Ga5Al2Sb7 (P1, no. 1) by r2SCAN -> lattice constant a 6.146 Å, lattice constant b 7.527 Å, lattice constant c 9.712 Å